First-principles data

Formula  Symmetry  System  Method  Result  measured
VWGe2Si2  P4/mmm  -2% biaxial strain in the (001) plane  SevenNet-0 (machine-learned potential)  E_strain 8.773 meV/atom; average in-plane stress (tensile positive) -5.032 GPa  -
Sc3Ga2AlN6  Cm, monoclinic  -  r2SCAN  ⟨ε∞⟩ 5.848; n∞ (orientational average) 2.418  -
CsLiCrO4  F-43m, cubic  (111) plane strained biaxially by +1.5%  HSEsol  calculated Eg^dir 4.198 eV  -
GeSi4  Cm, monoclinic  -  SevenNet-0 (machine-learned potential)  ΔHf -0.01 eV per atom  -
Tl2LiScF6  Fm-3m  at 6 GPa  r2SCAN  calculated Eg^dir 4.628 eV  -
GeSi3O8  P2/m, monoclinic  (010) plane strained biaxially by +1%  PBEsol  cell length a 4.290 angstrom; lattice parameter b 2.715 angstrom; c lattice constant 8.606 angstrom; ρ_calc 4.719 g/cm³; ⟨dNN⟩ 1.793 angstrom; shortest Ge–X distance (X in the first shell) 1.841 angstrom  -
Zn6Te5S  P31m, trigonal  -  r2SCAN  calculated Eg^dir 1.595 eV  -
ScBN2  P3m1, trigonal  -  SCAN  calculated Eg^dir 2.484 eV  -
SnSi3CGe3  Cm, monoclinic  ε_[001] = +2.4%, uniaxial  LDA  calculated Eg 0.00 eV  -
NbSiC2  R3m, rhombohedral  -  PBEsol  ρ_calc 4.960 g/cm³; ⟨dNN⟩ 1.953 angstrom; cell length a 3.184 angstrom; c lattice constant 16.59 angstrom; mean Nb-site bond distance (CN = 4) 2.074 angstrom  -
CdO  F-43m, cubic  -  PBEsol  ρ_calc 6.531 g/cm³; ⟨dNN⟩ 2.197 angstrom; cell length a 5.074 angstrom; mean Cd-site bond distance (CN = 4) 2.197 angstrom  CdO (rock-salt, Fm-3m): density 8.15 g/cm³
Sc2AlN3  P-3m1  -  GW (G0W0@PBEsol)  calculated Eg 1.43 eV  -
Ti4GaC2Bi  P-6m2, hexagonal  ε_[0001] = +1.5%, uniaxial  PBE  N(E) within ~0.2 eV of EF 0.491 states/eV per atom; E_strain 2.088 meV/atom; axial stress under uniaxial loading (tensile positive) 2.821 GPa  -
Ba2ZrMoO6  Fm-3m, cubic  ε_[111] = -3.6%, uniaxial  SevenNet-l3i5 (machine-learned potential)  E_strain 9.731 meV/atom; axial stress under uniaxial loading (tensile positive) -5.837 GPa  -
CuAu-ordered GaAlAs2  -  -  HSE06@PBE  calculated Eg 1.88 eV  -
Li3N  P6/mmm, hexagonal  -  HSE06  calculated Eg^dir 2.189 eV  -